VMo<sub>2</sub>Se<sub>2</sub>Te<sub>4</sub> (space group P3m1), (0001)-plane biaxial strain: +2% | vdW-DF2 | magnetization M 0.13 μB per atom
MnNaCs<sub>2</sub>H<sub>6</sub> (space group P-3m1) | AM05 | magnetization M 0.20 μB per atom
PtFeBaP<sub>2</sub> (space group F222), uniaxial strain ∥ [110]: -4.5%, transverse dimensions constant | r²SCAN | magnetization M 0.00 μB per atom
RhAgP2O8 (space group C2/m), +3% biaxial strain in the (001) plane, other dimensions held | r²SCAN (remark: doubtful) | magnetization M 0.09 μB per atom
Ag<sub>6</sub>Rh (space group I4/mmm) | HISS | magnetization M 0.19 μB per atom
rock-salt CoO (space group Fm-3m), -0.8% biaxial strain in the (110) plane | SOGGA (remark: not the ground state) | magnetization M 1.36 μB per atom
CrSCl (space group P3m1), 6 GPa | rev-vdW-DF2 | magnetization M 1.00 μB per atom
RuHf<sub>3</sub>Ba<sub>4</sub>O<sub>12</sub> (space group P4/mmm) | r²SCAN | magnetization M 0.11 μB per atom
MnFeNi6 (space group P4/mmm) | GGA-PBEsol | magnetization M 1.20 μB per atom
CrMn<sub>2</sub>Si (space group I4/mmm) | MGGAC | magnetization M 1.15 μB per atom
FeCoNi3 (space group Cmcm) | r²SCAN | magnetization M 1.35 μB per atom
Fe<sub>2</sub>NbB<sub>4</sub> (space group Immm) | GGA-PBEsol | magnetization M 0.28 μB per atom